Calculated properties

r²SCAN+rVV10 shifted to the HSE06 gap gives C₁₂H₂₁ClN₂O (P-1) a refractive index at long wavelengths of 1.68, an electronic permittivity of 2.82, a refractive index at 589 nm of 1.71, a birefringence at long wavelengths of 0.166, a birefringence at 589 nm of 0.187 and a Abbe number of 34.
r²SCAN+U shifted to the HSE06 gap predicts that actinium iron tin oxide (Ac₂FeSnO₆) (P2₁/c) has a refractive index at long wavelengths of 2.07, an electronic permittivity of 4.29, a refractive index at 589 nm of 2.12, a birefringence at long wavelengths of 0.008, a birefringence at 589 nm of 0.008 and a Abbe number of 33.
r²SCAN+rVV10 shifted to the HSE06 gap gives tachyhydrite (CaMg₂Cl₆·12H₂O) a refractive index at long wavelengths of 1.55, an electronic permittivity of 2.40, a refractive index at 589 nm of 1.56, a birefringence at long wavelengths of 0.015, a birefringence at 589 nm of 0.015 and a Abbe number of 56. In experiments on it, the refractive index is 1.52 (tachyhydrite, at 589 nm, single value) and the size of the birefringence is 0.008 (tachyhydrite, single crystal, at 589 nm).
r²SCAN shifted to the HSE06 gap predicts that the K-Cd-Sn compound K₂CdSn (Cmcm) has a refractive index at long wavelengths of 3.43, an electronic permittivity of 11.8, a refractive index at 589 nm of 4.16, a birefringence at long wavelengths of 0.842, a birefringence at 589 nm of 2.642 and an onset of direct absorption at 1 per μm of 0.63 eV.
r²SCAN shifted to the HSE06 gap predicts that palladium tin fluoride (PdSnF₆) (P-31c) has a refractive index at long wavelengths of 1.57, an electronic permittivity of 2.46, a refractive index at 589 nm of 1.59, a birefringence at long wavelengths of 0.027, a birefringence at 589 nm of 0.033 and a Abbe number of 42.
r²SCAN+rVV10 shifted to the HSE06 gap gives C₁₄H₁₂N₆S₂ (P-1) a refractive index at long wavelengths of 1.94, an electronic permittivity of 3.77, a refractive index at 589 nm of 2.06, a birefringence at long wavelengths of 0.446, a birefringence at 589 nm of 0.625 and a Abbe number of 8.0.
r²SCAN+rVV10 shifted to the HSE06 gap predicts that K₂GeSeS₂ (C2/m) has a refractive index at long wavelengths of 2.02, an electronic permittivity of 4.07, a refractive index at 589 nm of 2.10, a birefringence at long wavelengths of 0.166, a birefringence at 589 nm of 0.198 and a Abbe number of 17.
r²SCAN+rVV10 shifted to the HSE06 gap gives PbNdInCl6 (P-31c) a refractive index at long wavelengths of 1.91, an electronic permittivity of 3.64, a refractive index at 589 nm of 1.97, a birefringence at long wavelengths of 0.051, a birefringence at 589 nm of 0.055 and a Abbe number of 19.
r²SCAN+rVV10 shifted to the HSE06 gap predicts that cerium yttrium bromide (CeYBr₆) (C2/m) has a refractive index at long wavelengths of 1.74, an electronic permittivity of 3.03, a refractive index at 589 nm of 1.76, a birefringence at long wavelengths of 0.045, a birefringence at 589 nm of 0.048 and a Abbe number of 49.
r²SCAN shifted to the HSE06 gap predicts that ZnCdSi₂As₄ (I-4) has a refractive index at long wavelengths of 3.24, an electronic permittivity of 10.5, a refractive index at 589 nm of 3.85, a birefringence at long wavelengths of 0.009, a birefringence at 589 nm of 0.071 and an onset of direct absorption at 1 per μm of 1.83 eV.
r²SCAN+rVV10 shifted to the HSE06 gap gives strontium yttrium gold telluride (SrYAuTe₃) (Pnma) a refractive index at long wavelengths of 2.99, an electronic permittivity of 8.95, a refractive index at 589 nm of 3.53, a birefringence at long wavelengths of 0.034, a birefringence at 589 nm of 0.191 and an onset of direct absorption at 1 per μm of 1.40 eV.
r²SCAN shifted to the HSE06 gap predicts that lithium silver plutonium selenide (LiAgPu₂Se₄) (P2/m) has a refractive index at long wavelengths of 2.67, an electronic permittivity of 7.12, a refractive index at 589 nm of 3.15, a birefringence at long wavelengths of 0.297, a birefringence at 589 nm of 0.638 and an onset of direct absorption at 1 per μm of 2.12 eV.